Formula; Space group; Case; Method; Calculated min. direct gap [eV]; measured
zincblende CdTe; F-43m, No. 216; -; PBE0; 2.139; band gap 1.45 eV (bulk)
half-Heusler HfPtGe; F-43m; -; GW (G₀W₀@PBE); 1.709; -
tetragonal Al2PSb; P-4m2, No. 115; -; DFT-HSE06; 1.224; -
antifluorite Li2Te; -; under 3 GPa pressure; GW (G₀W₀@PBE); 4.988; -
tetragonal LiBeAs; P4/nmm, No. 129; -; DFT (LDA); 1.310; -
rhombohedral Sc2GaAlN4; R3m, No. 160; lattice parameters set to Sc2InAlN4 values; DFT-PBEsol; 1.410; -
antifluorite Rb2S; Fm-3m; at 4 GPa; DFT (LDA); 2.908; -
zincblende GaP; F-43m, No. 216; under biaxial strain of -1% in the (111) plane; GW (G₀W₀@PBEsol); 2.826; unstrained GaP (zincblende, F-43m): smallest direct gap 2.78 eV (300 K, at zone centre)
trigonal AlBNP; P3m1, No. 156; biaxially strained by +2.4% in the (0001) plane, cell otherwise fixed; GW (G₀W₀@PBE); 2.230; -
rocksalt NaCl; -; under biaxial strain of +0.75% in the (001) plane; GW (G₀W₀@PBE); 8.034; unstrained NaCl (NaCl type, Fm-3m): band gap 8.5 eV
rutile SnO2; P42/mnm; at 3 GPa; GLLB-SC; 3.221; SnO2 (P42/mnm): band gap 3.6 eV (n-type)
rutile ZnF2; P42/mnm, No. 136; under 6 GPa pressure; AM05; 3.645; ZnF2 (P42/mnm) at ambient pressure: band gap 7.0 eV